First-principles data

SnHgTeSe, nanosheet, +1.5% in-plane uniaxial strain perpendicular to the shortest lattice vector
functional: DFT-LDA
remark: doubtful: the k-mesh, or the interpolation on it, may be too coarse
density of states N(E) averaged over approximately EF ± 0.2 eV: 0.358 states/eV per atom

CrFeAs2 [P-3m1, no. 164], (0001)-plane biaxial strain: +1%
functional: DFT (PBE)
unit-cell edge length a: 3.679 Å
c lattice constant: 5.193 Å
density: 7.029 g cm⁻³
average nearest-neighbor distance: 2.460 Å
shortest bond length from As to its first coordination sphere: 2.428 Å
maximum first-shell bond length around arsenic: 2.555 Å

Mn4SeTe3 [P-6m2, no. 187]
functional: r2SCAN meta-GGA
remark: not the ground state
net magnetic moment μ: 2.1 μB/atom

Mg3As2 [Pn-3m, no. 224], (001)-plane biaxial strain: +2.4%
functional: PET-OMat-S+D3(BJ) (machine-learned potential)
E(ε) − E(0): 8.529 meV per atom
mean in-plane stress σ∥ (positive = tensile): 2.354 GPa